perovskite KMgF3, gap: G0W0 | the Bethe-Salpeter equation (on r2SCAN's bands) | lowest singlet exciton binding energy from the Bethe–Salpeter equation: 1.617 eV | energy of the first bright exciton relative to the lowest singlet exciton: 0.000 meV | splitting between the lowest singlet and the first non-dark singlet: 0.000 meV | first bright exciton's total oscillator strength: 15.82 per nm³ | f_osc (first bright exciton, optimal polarization): 15.8 per nm³ | singlet–triplet energy gap ΔE_ST: 281.6 meV
corundum-type Mg4Nb2O9, gap: G0W0 | the Bethe-Salpeter equation (on r2SCAN's bands) | lowest singlet exciton binding energy from the Bethe–Salpeter equation: 1.189 eV | energy of the first bright exciton relative to the lowest singlet exciton: 152 meV | splitting between the lowest singlet and the first non-dark singlet: 35 meV | first bright exciton's total oscillator strength: 0.19 per nm³ | f_osc (first bright exciton, optimal polarization): 0.3 per nm³ | singlet–triplet energy gap ΔE_ST: 187.0 meV